First-principles data

LaYGeCl₂ (space group P3m1); r²SCAN+rVV10; minimum yttrium–chlorine bond distance d_min 2.84 Å; minimum yttrium–germanium bond distance d_min 2.91 Å; minimum lanthanum–chlorine bond distance d_min 2.94 Å
Na₂PuSe₃ (space group C2/m); r²SCAN+rVV10; minimum plutonium–selenium bond distance d_min 2.82 Å; minimum sodium–selenium bond distance d_min 2.90 Å
Ti₅CrIr₄ (space group P4/mmm); r2SCAN; minimum titanium–chromium bond distance d_min 2.63 Å; minimum titanium–iridium bond distance d_min 2.65 Å
ε-Cu3Sn (space group Pmmn); r2SCAN; first-neighbor distance r(Cu–Cu) 2.58 Å; minimum copper–tin bond distance d_min 2.70 Å
Ba₂CaPd₄In₃ (space group P4̄m2); r2SCAN; minimum palladium–indium bond distance d_min 2.70 Å; minimum calcium–palladium bond distance d_min 2.87 Å; minimum barium–palladium bond distance d_min 3.51 Å
CsTiO(AsO4) (space group Pna21); r2SCAN; minimum arsenic–oxygen bond distance d_min 1.67 Å; minimum titanium–oxygen bond distance d_min 1.76 Å; minimum cesium–oxygen bond distance d_min 2.85 Å
Ca₃InAs₃ (space group Pnma); r²SCAN+rVV10; minimum indium–arsenic bond distance d_min 2.65 Å; minimum calcium–arsenic bond distance d_min 2.90 Å
KBiHg₂F₈ (space group Pmmm); r2SCAN; minimum mercury–fluorine bond distance d_min 2.29 Å; minimum bismuth–fluorine bond distance d_min 2.31 Å; minimum potassium–fluorine bond distance d_min 2.55 Å